DFT results

| Formula | Symmetry | System | Method | Result |
|---|---|---|---|---|
| HfNiGa | P$\bar{6}$2m, hexagonal | +3% biaxial strain in the (0001) plane, other dimensions held | rev-vdW-DF2 | mean density of states in a window of roughly ±0.2 eV centred on E$_F$ 0.376 states/eV per atom |
| Fe$_6$CoPt$_2$Ni | P4mm, tetragonal | at 7.5 GPa | TM | mean density of states in a window of roughly ±0.2 eV centred on E$_F$ 0.705 states/eV per atom; spin polarisation of the electronic states near the Fermi level -50.38 %; largest local magnetic moment (spin contribution) 2.999 μ_B |
| CsTiI3 | P63/mmc | - | r2SCAN | mean density of states in a window of roughly ±0.2 eV centred on E$_F$ 0.739 states/eV per atom; spin polarisation of the electronic states near the Fermi level 99.96 %; largest local magnetic moment (spin contribution) 1.353 μ_B |
| Zr4N3 | Cmmm | - | OFR2 | mean density of states in a window of roughly ±0.2 eV centred on E$_F$ 0.409 states/eV per atom |